DFT results

## Na4NiMn3S8 (R-3m)
r2SCAN meta-GGA results
m(Ni): -1.43 Bohr magnetons
m(Mn): 3.59 Bohr magnetons

## BaPdAgSn2 (I-4m2, #119)
r2SCAN meta-GGA results
ε″ (interband, 0.5 eV): 39
ε″ (interband, 0.75 eV): 16
ε″ (interband, 1 eV): 13
ε″ (interband, 1.25 eV): 13
ε″ (interband, 1.5 eV): 14
ε″ (interband, 2 eV): 9.9

## NiPtF6 (R-3)
r2SCAN+U results
C15: 0.8 GPa

## MgRhPdSn (F-43m, #216), 119Sn Mössbauer resonance
r2SCAN meta-GGA results
isomer shift at Sn nuclei (CaSnO3 or SnO2 standard): 1.29 mm/s
quadrupole splitting (QS) at the Sn site: 0.00 mm/s

## Ni2CoSb (P4/mmm, #123)
r2SCAN meta-GGA results
saturation magnetisation μ_0M_s: 0.45 T
spin polarisation at the Fermi level: 56 %

## Eu2PdGe (Amm2, #38)
r2SCAN meta-GGA results
theoretical VBM–CBM gap: 0.00 eV

## Sm2Bi2Ti3O12 (I4/mmm, #139)
r2SCAN meta-GGA results
ΔHf: -2.95 eV atom⁻¹

## Rh4Sn3P (Pm, #6)
r2SCAN meta-GGA results
colour parameter L*: 76
CIELAB a*: 1
b* coordinate in CIELAB colour space: 4
metric chroma C*ab: 4

## RhV2Se4 (C2/m, #12)
r2SCAN meta-GGA results
maximum integrated spin magnetization within an atomic sphere: 1.82 Bohr magnetons

## La2Ni4ZnSn3 (P-4m2, #115)
r2SCAN meta-GGA results
spectral width of the indefinite-permittivity range: 0.00 eV
average interband ε₂ between 800 and 2500 nm: 27

## C8H9NO3 (P-1, #2)
r2SCAN+rVV10 shifted to the HSE06 gap results
direct absorption onset at α = 1 μm⁻¹: 3.52 eV
theoretical absorption onset energy minus bandgap: 0.04 eV
direct absorption onset at α = 10 μm⁻¹: 3.60 eV
direct absorption coefficient at 589 nm: 0.00 per μm
limiting efficiency of a 0.5-micrometre-thick solar cell based on the direct absorption spectrum: 1.2 %

## YAgZnIn (F-43m, #216)
r2SCAN meta-GGA results
compression modulus: 80 GPa

## Cs6U5O12(AsO4)4 (P-1, #2)
r2SCAN meta-GGA results
C44: 33.0 GPa
C55: 16.4 GPa
C66: 9.3 GPa
C14: 0.9 GPa
C15: -4.8 GPa
C16: 2.5 GPa

## LaNi2Au (Pmma)
r2SCAN meta-GGA results
ε″ (interband, 3 eV): 12
ε″ (interband, 5 eV): 7.4

## Sc2HfZn5 (I4/mmm, #139)
r2SCAN meta-GGA results
worst-axis ρ0λ: 24.8 ×10⁻¹⁶ Ω m²
spin polarization of the current: -16 %

## ordered BaIn0.5Al0.5 (Amm2, #38)
r2SCAN meta-GGA results
⟨V_Bader⟩(Ba): 34.5 Å3
⟨V_Bader⟩(In): 46.3 Å3
⟨V_Bader⟩(Al): 40.3 Å3